Simulation summary

At the HSE06 hybrid DFT level, a (10-10) slab of Nb₂RuAl₃ (P6₃/mmc, no. 194) (4.5 Å film) (remark: doubtful: it includes the strain energy of another functional's geometry) shows a surface energy of 1.93 J/m2.
At the optB86b-vdW level, a (110) slab of CaYIr (F-43m, no. 216) (11.9 Å film) (remark: doubtful: it includes the strain energy of another functional's geometry) shows a surface energy of 1.08 J/m2.
At the BEEF-vdW level, the (10-10) surface of NiCu2Zn3 (P-3m1) (7.1 Å film) (remark: doubtful: it includes the strain energy of another functional's geometry) shows a surface energy of 1.32 J/m2.
At the r2SCAN meta-GGA level, a (110) slab of Fe₄PtPd₂Ni₃ (P4mm, no. 99) (3.7 Å film) shows a surface energy of 2.09 J/m2.
At the SevenNet-0 (machine-learned potential) level, a (001) slab of SnF₃ (Fm-3m, no. 225) (13.0 Å film) shows a surface energy of 0.16 J/m2.
According to DFT (PBEsol), a (110) slab of Rh₄PtGa₅ (P4/mmm, no. 123) (4.1 Å film) has a surface energy of 1.65 J/m2.
According to HSE06 hybrid DFT, a (110) slab of Rh₂AgSi (P4/mmm, no. 123) (6.1 Å film) (remark: doubtful: it includes the strain energy of another functional's geometry) has a surface energy of 1.64 J/m2.
At the DFT (PBEsol) level, a (100) slab of CaRh₂GaSi (I4mm, no. 107) (8.2 Å film) shows a surface energy of 1.76 J/m2.
According to MACE-MPA-0 (machine-learned potential), a (010) slab of Sc₂TiRu₃Si₃ (Amm2, no. 38) (11.6 Å film) has a surface energy of 2.05 J/m2.
At the HSEsol+SOC level, the (010) surface of Hf2CoSn (P21/m) (5.4 Å film) (remark: doubtful: it includes the strain energy of another functional's geometry) shows a surface energy of 1.94 J/m2.
At the MACE-MPA-0 (machine-learned potential) level, a (110) slab of Ti₈Ta (I4/mmm, no. 139) (12.2 Å film) shows a surface energy of 1.46 J/m2.
At the PET-OMat-S (machine-learned potential) level, a (11-20) slab of RuRhCoAl (P3m1, no. 156) (4.1 Å film) shows a surface energy of 2.17 J/m2.
At the DFT (PBEsol) level, a (100) slab of CaCu₂GeS₄ (I-42m, no. 121) (8.7 Å film) shows a surface energy of 0.73 J/m2.
At the r2SCAN meta-GGA level, a (311) slab of BaB₆ (Pm-3m, no. 221) (3.8 Å film) shows a surface energy of 1.95 J/m2.
According to r2SCAN meta-GGA, the (010) surface of Cs2PdBi2 (Cmcm) (7.6 Å film) has a surface energy of 0.15 J/m2.
At the HSEsol level, a (100) slab of Au₃In₄Sn₂ (I-4m2, no. 119) (4.6 Å film) (remark: doubtful: it includes the strain energy of another functional's geometry) shows a surface energy of 0.72 J/m2.
According to r2SCAN meta-GGA, a (110) slab of face-centered cubic Ru (16.0 Å film) has a surface energy of 2.91 J/m2.
According to HISS, a (110) slab of HfAlC₂ (P4/mmm, no. 123) (9.0 Å film) (remark: doubtful: it includes the strain energy of another functional's geometry) has a surface energy of 1.35 J/m2.
At the r2SCAN meta-GGA level, a (100) slab of IrRhNi₂ (I-4m2, no. 119) (7.2 Å film) shows a surface energy of 2.75 J/m2.
At the r2SCAN meta-GGA level, a (100) slab of Cs₂MgBr₄ (I4/mmm, no. 139) (10.7 Å film) shows a surface energy of 0.17 J/m2.
At the DFT (PBEsol) level, a (110) slab of NbPt₂ (I4/mmm, no. 139) (7.2 Å film) shows a surface energy of 1.90 J/m2.
At the PET-OMAD-S (machine-learned potential) level, a (100) slab of Ag₂CuInSe₄ (I-42m, no. 121) (3.6 Å film) shows a surface energy of 0.26 J/m2.
At the rev-vdW-DF2 level, a (001) slab of LuB₁₂ (Fm-3m, no. 225) (3.7 Å film) (remark: doubtful: it includes the strain energy of another functional's geometry) shows a surface energy of 3.95 J/m2.
According to HISS, a (100) slab of FePt₂Ni₈ (C2/m, no. 12) (12.3 Å film) (remark: doubtful: it includes the strain energy of another functional's geometry) has a surface energy of 1.44 J/m2.